Computed values

When Sr2Ni5Zn5 in Cmmm, #65 (spin-orbit: if heavy) is calculated with phonons alone in r2SCAN, at 300 K, the resistivity due to electron-phonon scattering at 300 K is 20.42 μΩ cm and the electron mean free path λ at 300 K (r2SCAN, with any SOC correction) is 8.4 nm.

When MgIn5S8 in R-3m, #166 (spin-orbit: if heavy) is calculated with phonons alone in r2SCAN, at 300 K, the resistivity due to electron-phonon scattering at 300 K is 74.64 μΩ cm and the electron mean free path λ at 300 K (r2SCAN, with any SOC correction) is 5.2 nm.

We ran phonons alone in PBEsol, with the spins held in order, at 300 K on Mn2As in P4/nmm (remark: relaxed again to an a axis 7% shorter than its try's) and found that its resistivity due to electron-phonon scattering at 300 K is 169.01 μΩ cm and its mean free path of conduction electrons at 300 K limited by lattice vibrations alone is 2.2 nm.

When antiperovskite Co3CuN is calculated with phonons alone in PBEsol, with the spins held in order, at 300 K, the resistivity due to electron-phonon scattering at 300 K is 46.90 μΩ cm and the mean free path of conduction electrons at 300 K limited by lattice vibrations alone is 5.0 nm.

We ran the Boltzmann equation for a metal (on r2SCAN's electron-phonon coupling, with PBEsol's spin-orbit correction) on Zr2PbC MAX phase (spin-orbit: if heavy) and found that its resistivity due to electron-phonon scattering at 300 K is 21.54 μΩ cm, its lowest principal value of ρe-ph at 300 K from r2SCAN with any correction for spin-orbit interaction is 15.81 μΩ cm, its ρ_max/ρ_min over directions (r2SCAN, SOC-corrected where applicable) is 4.94, its electron mean free path λ at 300 K (r2SCAN, with any SOC correction) is 7.2 nm, its electron Drude lifetime τD at T = 300 K from r2SCAN, with spin–orbit correction if any is 10.4 fs and its electrical resistivity of a square nanowire 8 nm wide at 300 K (r2SCAN, with any SOC correction) is 25.2 μΩ cm.

When Mn5Co6As in Cmmm, #65 is calculated with phonons alone in PBEsol, with the spins held in order, at 300 K, the resistivity due to electron-phonon scattering at 300 K is 29.05 μΩ cm.

In the lab, MnNi3 (Pm-3m) shows a resistivity of 30 μΩ cm (ordered fcc, atomically ordered, before neutron irradiation). We ran phonons alone in PBEsol, with the spins held in order, at 300 K on L12 MnNi3 and found that its resistivity due to electron-phonon scattering at 300 K is 5.82 μΩ cm and its mean free path of conduction electrons at 300 K limited by lattice vibrations alone is 19.7 nm.

We ran phonons alone in r2SCAN, at 300 K on Zr4Zn2O in P4/mmm, #123 (spin-orbit: if heavy) and found that its resistivity due to electron-phonon scattering at 300 K is 51.32 μΩ cm and its electron mean free path λ at 300 K (r2SCAN, with any SOC correction) is 4.0 nm.